First-principles data

Q: What does LAK on r²SCAN geometries give for a Ga atom (bonded to 4 O at 1.81 to 1.91 Å) (the higher in coupling of 2 such) in low-density amorphous InGaZnO4 (4.75 g/cm³) (defect-free, melt-quenched sample 1) (remark: such values missed their lab check; a learned potential made the glass)?
A: The quadrupole coupling C_Q of ⁷¹Ga is -17.9 MHz.